First-principles data

Mo3TaW3 (Cm, No. 8), under biaxial strain of +0.5% in the (001) plane by PBE → a-axis lattice constant 18.44 Å, b 4.523 Å, lattice constant c 2.753 Å, mass per unit volume 14.83 g/cm3, mean distance to the closest neighbouring atom 2.740 Å, shortest Mo–X distance (X in the first shell) 2.728 Å
layered CoLiO2 (R-3m, No. 166), +1.5% [0001] uniaxial strain by PET-OMAD-S (machine-learned potential) → energy relative to the unstrained structure 1.185 meV/atom, uniaxial normal stress (compression negative) 3.235 GPa
AuBS2 (I-42d, No. 122), at the lattice parameters of AgBS2 by PBE → electron effective mass m* 0.21 m_0
Si4TaTi (F222, No. 22), +3% [100] uniaxial strain by r2SCAN → cell volume per atom 14.5 Å^3/atom
BeS2Zn (R3m, No. 160), under biaxial strain of +2% in the (0001) plane by PBEsol → a-axis lattice constant 3.678 Å, lattice constant c 17.57 Å, mass per unit volume 3.352 g/cm3, mean distance to the closest neighbouring atom 2.164 Å, shortest Zn–X distance (X in the first shell) 2.289 Å, d_max from Zn to its first coordination shell 2.310 Å
AuF4Sc (Cmmm, No. 65) by PBE+D3(BJ) → ΔH_f -2.56 eV atom⁻¹
In2AlAs3 (P3m1) by PBE (remark: doubtful) → elastic stiffness constant C44 25.01 GPa, polycrystalline Poisson's ratio ν (Hill average) 0.271, empirical Vickers hardness estimate 4.110 GPa, aggregate compressional wave velocity V_P 4.225 km s⁻¹, polycrystalline shear wave velocity 2.370 km s⁻¹, elastic-constant Debye temperature T_D 260.2 K
Cd3GeIn2O8 (Cm, No. 8), -2% [100] uniaxial strain by LDA → m_h* (harmonic average over directions) 3.895 m_0, energy relative to the unstrained structure 2.493 meV/atom, uniaxial normal stress (compression negative) -2.926 GPa
PdTi2Zn (P4/mmm, No. 123), ε_biax = +2% in the (001) plane, all other strains zero by PBEsol → frequency of the lowest Γ-point optical mode (negative values denote imaginary frequencies) 114.9 cm-1
Mg2GeSiO6 (R3), R3 order with 100% unlike pairs by PBE → cell volume per atom 9.3 Å^3/atom
AsBiFe2O6 (Cmc21, No. 36) by PBE+U → ΔH_f -1.67 eV atom⁻¹
HgZnS2 (P63mc), P3m1 order with 50% unlike pairs by PET-OMat-S (machine-learned potential) → E_rel (reference: P3m1 ordering, 25% unlike pairs) -1.908 meV/atom
beta-Pt2Si, +3% [1-100] uniaxial strain by LDA (VWN) → electronic DOS in a window of about ±0.2 eV centered on the Fermi energy 0.195 states/eV per atom
ordered InSb0.25As0.75 (P3m1, No. 156), under biaxial strain of -0.8% in the (0001) plane by PBE → cell volume per atom 31.3 Å^3/atom
GeN4SiSn (Cm, No. 8) by PBE0@PBE → calculated band-gap energy 3.02 eV
ordered InSe0.5S0.5 (P-3m1, No. 164) by PBE+D3(BJ) (remark: doubtful) → mean electronic dielectric constant ε_∞ 7.913, n_∞ (orientational average) 2.813